According to HSEsol, the (110) facet of PdIrSi$_2$ [Pmc2$_1$] (d$_{slab}$ = 9.0 Å) has a calculated bandgap energy of 0.00 eV.
At the HSE12s level, the (110) facet of OsLaRb$_2$O$_6$ [Fm$\bar{3}$m] (d$_{slab}$ = 9.0 Å) shows a calculated bandgap energy of 0.00 eV.
At the LDA level, AgZnSr$_8$ [Cmmm] shows a calculated bandgap energy of 0.00 eV.
At the HISS level, the (100) facet of GaPd$_2$Sc$_2$ [Immm] (d$_{slab}$ = 8.5 Å) shows a calculated bandgap energy of 0.00 eV.